Simulation summary

formula, functional, remark, d(Ta–N) at the transition state for the bond being cleaved [Å], "rigid-slab imaginary frequency at the first-order saddle point, given as a positive number [cm^-1]", net Bader charge of the adsorbate at the transition state [e], ZPE(TS) − ZPE(reactant state) [eV]
reaction TaN* → Ta* + N* on N-terminated ε-TaN(10-11), rev-vdW-DF2, "the barrier may be far too high, as the path may not begin at the reactant's lowest pose", 3.26, 37, -0.49, -0.03